Simulation summary

Within r2SCAN on HSE06 geometries, v_O-Sr_Hf in monoclinic hafnium(IV) oxide (charge -1, spin 1/2, on the O site with 3 Hf at a mean 2.08 Å, about C1 symmetry, nucleus: O with 3 Hf at 2.06 to 2.13 Å, 2.13 Å from the atom with the most spin) (remark: in a test radical the isotropic part was over 25% off the all-electron value) is found to have an isotropic ¹⁷O hyperfine coupling a of -10.6 MHz and an axial ¹⁷O hyperfine coupling b (A∥ = a + 2b) of -2.70 MHz. N on O's site next to N on O's site in θ-Al2O3 (C2/m) (charge +1, spin 1/2, on the O site with 3 Al at a mean 1.79 Å and the O site with 3 Al at a mean 1.79 Å, about C2h symmetry, nucleus: O with 3 Al at 1.76 to 1.88 Å, 2.96 Å from the atom with the most spin, mean of 4 alike) was studied in HSE06 hybrid DFT (remark: this charge is never the stable one), where its isotropic ¹⁷O hyperfine coupling a equals -0.63 MHz, its axial ¹⁷O hyperfine coupling b (A∥ = a + 2b) equals -1.29 MHz, its quadrupole coupling eQVzz/h of ¹⁷O equals 2.76 MHz, its field-gradient asymmetry η equals 0.24, its net spin on the atom (in its Voronoi cell) equals 0.007 electrons and its net p spin on the atom (in its PAW sphere) equals 0.005 electrons. Ta_Hf-Mg_Hf in hafnium zirconate (Pc) (polar orthorhombic phase, Hf and Zr in alternate (001) planes, charge -2, spin 1/2, about C1 symmetry, nucleus: O with 2 Zr at 2.11 to 2.18 Å, 1 Mg at 2.14 Å and 1 Ta at 2.19 Å, 2.19 Å from the atom with the most spin) was studied in DD-PBE0 on HSE06 geometries, where its isotropic ¹⁷O hyperfine coupling a equals 0.53 MHz, its axial ¹⁷O hyperfine coupling b (A∥ = a + 2b) equals -3.99 MHz, its quadrupole coupling eQVzz/h of ¹⁷O equals 0.96 MHz and its net spin on the atom (in its Voronoi cell) equals 0.039 electrons. Within r2SCAN on HSE06 geometries, H_i-Cl_O in monoclinic zirconium(IV) oxide (P2_1/c) (charge +1, spin 1/2, on the O site with 3 Zr at a mean 2.09 Å, about C1 symmetry, nucleus: O with 1 H at 0.97 Å and 3 Zr at 2.21 to 2.27 Å, 2.27 Å from the atom with the most spin) (remark: this charge is never the stable one; in a test radical the isotropic part was over 25% off the all-electron value) is found to have an isotropic ¹⁷O hyperfine coupling a of -1.28 MHz and an axial ¹⁷O hyperfine coupling b (A∥ = a + 2b) of -1.88 MHz.